Calculations on the molybdenum interstitial in baddeleyite-type hafnium(IV) oxide (charge +1, spin 1/2, about C1 symmetry, nucleus: O with 3 Hf at 2.03 to 2.12 Å, 2.93 Å from the atom with the most spin) with HSE06 yield a site-projected net spin of p character (PAW sphere) of 0.016 electrons. Calculations on a fluorine atom occupying an oxygen lattice site paired with an aluminum atom occupying a silicon lattice site in quartz (silicon(IV) oxide) (P3221) (charge -1, spin 1/2, about C1 symmetry, nucleus: O with 1 Si at 1.58 Å and 1 Al at 1.73 Å, 3.31 Å from the atom with the most spin) with HSE06 (remark: this charge is never the stable one) yield a site-projected net spin of p character (PAW sphere) of 0.012 electrons. With HSE06, we obtain for a vacant nitrogen site in β-trisilicon tetranitride (charge 0, spin 1/2, on the N site with 3 Si at a mean 1.73 Å, about Cs symmetry, nucleus: N with 3 Si at 1.73 to 1.76 Å, 4.25 Å from the atom with the most spin, mean of 2 alike) a site-projected net spin of p character (PAW sphere) of 0.011 electrons.